{"formula": "Sc4InS2", "sg": "Cmcm, No. 63", "case": "neutral In monovacancy (V_In), supercell size: 28 atoms", "xc": "PBEsol", "remark": "doubtful: it relaxed to a cell whose proportions differ from the given one's by over 8%", "density of states within about 0.4 eV of the Fermi energy [states/eV per atom]": 0.700}